compound, space group, theory, result
Mg2Te3, C2/c, r2SCAN+rVV10, number of 5s electrons per tellurium atom in filled states 1.9; mean energy of the filled tellurium 5s states measured from the valence band edge -10.65 eV; number of 5p electrons per tellurium atom in filled states 4.9; mean energy of the filled tellurium 5p states measured from the valence band edge -2.21 eV
InSBr, P3m1, r2SCAN+rVV10, number of 5s electrons per indium atom in filled states 0.9; mean energy of the filled indium 5s states measured from the valence band edge -5.37 eV; number of 5p electrons per indium atom in filled states 1.5; number of 3p electrons per sulfur atom in filled states 4.6; mean energy of the filled sulfur 3p states measured from the valence band edge -1.49 eV; number of 4p electrons per bromine atom in filled states 5.3
C8H11N3O4, P21, r2SCAN+rVV10, number of 2p electrons per nitrogen atom in filled states 3.9; mean energy of the filled nitrogen 2p states measured from the valence band edge -6.13 eV
Rh3Zn2Ga, Cmmm, r2SCAN, number of 4d electrons per rhodium atom in filled states 8.6; centre of gravity of the occupied Rh 4d states with respect to the Fermi energy -2.20 eV; number of 3d electrons per zinc atom in filled states 10; centre of gravity of the occupied Zn 3d states with respect to the Fermi energy -6.86 eV; number of 4s electrons per gallium atom in filled states 1.1; centre of gravity of the occupied Ga 4s states with respect to the Fermi energy -7.30 eV
ZrTi2NiPd3As4, Pm, r2SCAN, number of 4d electrons per palladium atom in filled states 9.1; centre of gravity of the occupied Pd 4d states with respect to the Fermi energy -3.93 eV; number of 4s electrons per arsenic atom in filled states 1.6; centre of gravity of the occupied As 4s states with respect to the Fermi energy -12.07 eV; number of 4p electrons per arsenic atom in filled states 3.8; centre of gravity of the occupied As 4p states with respect to the Fermi energy -4.20 eV
ScHf5Ir6, Immm, r2SCAN, number of 3d electrons per scandium atom in filled states 1.9; centre of gravity of the occupied Sc 3d states with respect to the Fermi energy -2.70 eV; number of 5d electrons per hafnium atom in filled states 3.0; centre of gravity of the occupied Hf 5d states with respect to the Fermi energy -3.59 eV; number of 5d electrons per iridium atom in filled states 7.9; centre of gravity of the occupied Ir 5d states with respect to the Fermi energy -3.56 eV
SeIBr, Cm, r2SCAN+rVV10, number of 4p electrons per selenium atom in filled states 3.9; number of 5p electrons per iodine atom in filled states 4.9; mean energy of the filled iodine 5p states measured from the valence band edge -2.11 eV; number of 4p electrons per bromine atom in filled states 5.2; mean energy of the filled bromine 4p states measured from the valence band edge -2.36 eV
YMg2Ag2Sn2, R-3m, r2SCAN, number of 4d electrons per yttrium atom in filled states 2.2; centre of gravity of the occupied Y 4d states with respect to the Fermi energy -2.27 eV; number of 4d electrons per silver atom in filled states 9.8; centre of gravity of the occupied Ag 4d states with respect to the Fermi energy -5.60 eV; number of 5s electrons per tin atom in filled states 1.5; centre of gravity of the occupied Sn 5s states with respect to the Fermi energy -7.82 eV
La2Ir3PtGe4, P-4m2, r2SCAN, number of 5d electrons per platinum atom in filled states 8.9; centre of gravity of the occupied Pt 5d states with respect to the Fermi energy -4.07 eV; number of 4s electrons per germanium atom in filled states 1.4; centre of gravity of the occupied Ge 4s states with respect to the Fermi energy -9.34 eV; number of 4p electrons per germanium atom in filled states 2.8; centre of gravity of the occupied Ge 4p states with respect to the Fermi energy -3.92 eV
C5H7Cl3N2O, P21/c, r2SCAN+rVV10, number of 2p electrons per carbon atom in filled states 2.4; mean energy of the filled carbon 2p states measured from the valence band edge -5.73 eV; number of 1s electrons per hydrogen atom in filled states 0.5; mean energy of the filled hydrogen 1s states measured from the valence band edge -7.13 eV; number of 2p electrons per oxygen atom in filled states 5.0; mean energy of the filled oxygen 2p states measured from the valence band edge -4.20 eV
ErCu4Au, F-43m, r2SCAN, number of 5d electrons per erbium atom in filled states 2.6; centre of gravity of the occupied Er 5d states with respect to the Fermi energy -2.98 eV; number of 3d electrons per copper atom in filled states 9.7; centre of gravity of the occupied Cu 3d states with respect to the Fermi energy -3.09 eV; number of 5d electrons per gold atom in filled states 9.6; centre of gravity of the occupied Au 5d states with respect to the Fermi energy -4.90 eV
Sr2CuNpS5, Cmc21, r2SCAN, number of 3d electrons per copper atom in filled states 9.6; mean energy of the filled copper 3d states measured from the valence band edge -2.17 eV; number of 6d electrons per neptunium atom in filled states 2.5; number of 5f electrons per neptunium atom in filled states 4.0; mean energy of the filled neptunium 5f states measured from the valence band edge -1.19 eV; number of 3p electrons per sulfur atom in filled states 4.9
K4CuAgAs2, C2/m, r2SCAN+rVV10, number of 4s electrons per arsenic atom in filled states 1.7; mean energy of the filled arsenic 4s states measured from the valence band edge -9.74 eV; number of 4p electrons per arsenic atom in filled states 4.6; mean energy of the filled arsenic 4p states measured from the valence band edge -1.31 eV
CaSbO2Br, P21/m, r2SCAN, number of 5s electrons per antimony atom in filled states 1.6; mean energy of the filled antimony 5s states measured from the valence band edge -6.32 eV; number of 5p electrons per antimony atom in filled states 1.6; mean energy of the filled antimony 5p states measured from the valence band edge -3.65 eV; number of 2p electrons per oxygen atom in filled states 5.1; mean energy of the filled oxygen 2p states measured from the valence band edge -3.20 eV
Sr2Pt3Al4Ge, P-4m2, r2SCAN, number of 4p electrons per germanium atom in filled states 3.1; centre of gravity of the occupied Ge 4p states with respect to the Fermi energy -3.53 eV
LaMgMnSnO6, Pc, r2SCAN+U, number of 5s electrons per tin atom in filled states 0.6; mean energy of the filled tin 5s states measured from the valence band edge -7.06 eV; number of 5p electrons per tin atom in filled states 0.9; mean energy of the filled tin 5p states measured from the valence band edge -4.44 eV; number of 2p electrons per oxygen atom in filled states 5.0; mean energy of the filled oxygen 2p states measured from the valence band edge -2.70 eV
La8Cu2Au, C2/m, r2SCAN, number of 5d electrons per gold atom in filled states 9.5; centre of gravity of the occupied Au 5d states with respect to the Fermi energy -4.94 eV
ordered Cs0.5Rb0.5SnBi, P3m1, r2SCAN+rVV10, number of 5p electrons per cesium atom in filled states 5.9; mean energy of the filled cesium 5p states measured from the valence band edge -10.11 eV; number of 4p electrons per rubidium atom in filled states 6.0; mean energy of the filled rubidium 4p states measured from the valence band edge -12.57 eV; number of 5s electrons per tin atom in filled states 1.7; mean energy of the filled tin 5s states measured from the valence band edge -6.83 eV
Y4NiRu2, R-3m, r2SCAN, number of 4d electrons per yttrium atom in filled states 2.0; centre of gravity of the occupied Y 4d states with respect to the Fermi energy -1.71 eV; number of 3d electrons per nickel atom in filled states 8.9; centre of gravity of the occupied Ni 3d states with respect to the Fermi energy -1.48 eV; number of 4d electrons per ruthenium atom in filled states 7.6; centre of gravity of the occupied Ru 4d states with respect to the Fermi energy -1.55 eV
LaRhAl, P-62m, r2SCAN, number of 5d electrons per lanthanum atom in filled states 2.2; centre of gravity of the occupied La 5d states with respect to the Fermi energy -2.38 eV; number of 4f electrons per lanthanum atom in filled states 0.2; centre of gravity of the occupied La 4f states with respect to the Fermi energy -1.74 eV; number of 4d electrons per rhodium atom in filled states 8.4; centre of gravity of the occupied Rh 4d states with respect to the Fermi energy -2.40 eV
C13H8BBr9N6Pd, P-1, r2SCAN+rVV10, number of 2p electrons per nitrogen atom in filled states 3.3; mean energy of the filled nitrogen 2p states measured from the valence band edge -5.50 eV; number of 1s electrons per hydrogen atom in filled states 0.7; mean energy of the filled hydrogen 1s states measured from the valence band edge -5.09 eV; number of 4p electrons per bromine atom in filled states 5.0; mean energy of the filled bromine 4p states measured from the valence band edge -3.02 eV
C16H14N2O2, P-1, r2SCAN+rVV10, number of 2p electrons per carbon atom in filled states 2.8; mean energy of the filled carbon 2p states measured from the valence band edge -5.04 eV; number of 1s electrons per hydrogen atom in filled states 0.6; mean energy of the filled hydrogen 1s states measured from the valence band edge -5.81 eV; number of 2p electrons per oxygen atom in filled states 4.6; mean energy of the filled oxygen 2p states measured from the valence band edge -4.71 eV
Na2TlSbF6, R3, r2SCAN, number of 6s electrons per thallium atom in filled states 1.9; mean energy of the filled thallium 6s states measured from the valence band edge -2.25 eV; number of 6p electrons per thallium atom in filled states 0.4; mean energy of the filled thallium 6p states measured from the valence band edge -2.98 eV; number of 5s electrons per antimony atom in filled states 1.6; mean energy of the filled antimony 5s states measured from the valence band edge -5.51 eV
Nb2PdTe5, C2/m, r2SCAN+rVV10, number of 4d electrons per palladium atom in filled states 9.3; centre of gravity of the occupied Pd 4d states with respect to the Fermi energy -2.97 eV; number of 4d electrons per niobium atom in filled states 4.3; centre of gravity of the occupied Nb 4d states with respect to the Fermi energy -2.46 eV; number of 5s electrons per tellurium atom in filled states 1.8; centre of gravity of the occupied Te 5s states with respect to the Fermi energy -11.45 eV
Ba6Au3F, Cmc21, r2SCAN, number of 5p electrons per barium atom in filled states 6.0; centre of gravity of the occupied Ba 5p states with respect to the Fermi energy -14.55 eV; number of 5d electrons per gold atom in filled states 9.8; centre of gravity of the occupied Au 5d states with respect to the Fermi energy -4.68 eV; number of 2p electrons per fluorine atom in filled states 5.7; centre of gravity of the occupied F 2p states with respect to the Fermi energy -7.21 eV
K2PtH4, P42/mnm, r2SCAN, number of 3p electrons per potassium atom in filled states 6.0; mean energy of the filled potassium 3p states measured from the valence band edge -12.35 eV; number of 5d electrons per platinum atom in filled states 9.1; mean energy of the filled platinum 5d states measured from the valence band edge -0.83 eV; number of 1s electrons per hydrogen atom in filled states 1.3; mean energy of the filled hydrogen 1s states measured from the valence band edge -1.89 eV
CaTiTeO6, P-31c, r2SCAN, number of 2p electrons per oxygen atom in filled states 5.0; mean energy of the filled oxygen 2p states measured from the valence band edge -1.89 eV
Zr4GaC2Bi, P-6m2, r2SCAN, number of 4d electrons per zirconium atom in filled states 2.9; centre of gravity of the occupied Zr 4d states with respect to the Fermi energy -2.70 eV; number of 4s electrons per gallium atom in filled states 1.3; centre of gravity of the occupied Ga 4s states with respect to the Fermi energy -5.78 eV; number of 4p electrons per gallium atom in filled states 2.2; centre of gravity of the occupied Ga 4p states with respect to the Fermi energy -1.84 eV
La3ScGa2, Ibam, r2SCAN, number of 5d electrons per lanthanum atom in filled states 2.2; centre of gravity of the occupied La 5d states with respect to the Fermi energy -1.36 eV; number of 4f electrons per lanthanum atom in filled states 0.1; centre of gravity of the occupied La 4f states with respect to the Fermi energy -0.85 eV; number of 3d electrons per scandium atom in filled states 1.7; centre of gravity of the occupied Sc 3d states with respect to the Fermi energy -1.09 eV
BaPdAgAu, R3m, r2SCAN, number of 5p electrons per barium atom in filled states 6.0; centre of gravity of the occupied Ba 5p states with respect to the Fermi energy -13.87 eV; number of 4d electrons per palladium atom in filled states 9.6; centre of gravity of the occupied Pd 4d states with respect to the Fermi energy -2.29 eV; number of 4d electrons per silver atom in filled states 9.9; centre of gravity of the occupied Ag 4d states with respect to the Fermi energy -4.58 eV
Dy7Co4InGe12, P4/m, r2SCAN, number of 5p electrons per indium atom in filled states 2.1; centre of gravity of the occupied In 5p states with respect to the Fermi energy -2.99 eV; number of 4s electrons per germanium atom in filled states 1.4; centre of gravity of the occupied Ge 4s states with respect to the Fermi energy -8.83 eV; number of 4p electrons per germanium atom in filled states 2.8; centre of gravity of the occupied Ge 4p states with respect to the Fermi energy -3.19 eV
Rb2ThI2Cl4, I4/mmm, r2SCAN+rVV10, number of 4p electrons per rubidium atom in filled states 6.0; mean energy of the filled rubidium 4p states measured from the valence band edge -9.61 eV; number of 6d electrons per thorium atom in filled states 2.2; number of 5f electrons per thorium atom in filled states 0.7; mean energy of the filled thorium 5f states measured from the valence band edge -1.13 eV; number of 5p electrons per iodine atom in filled states 5.4